First-principles data

Formula & Space group & System & Functional & Computed band gap E_g [eV] \\
\hline
(001)-oriented tetragonal Ga1 O1 surface & #92 & 11.2 Å thin film & HSEsol & 0.00 \\
(001)-oriented monoclinic O8 Pb2 Te1 U1 surface & #14 & 11.9 Å thin film & HSE06 & 3.64 \\
orthorhombic Hf1 Sc1 Zr2 & #62 & - & r2SCAN & 0.00 \\
orthorhombic F1 O7 Sb1 Ta2 & #65 & - & B3PW91 & 3.49 \\
(010)-oriented monoclinic As1 Mo2 P3 surface & #8 & 7.9 Å thin film & PBEsol & 0.00 \\
(100)-oriented tetragonal Ge2 Hf1 Ni1 surface & #129 & 5.7 Å thin film & HISS+SOC & 0.00 \\
CoCu7 & P21/m & (010) surface, 3.7 Å film & PBEsol & 0.00 \\
rhombohedral Ge2 O3 & #148 & - & HSE06 & 3.85 \\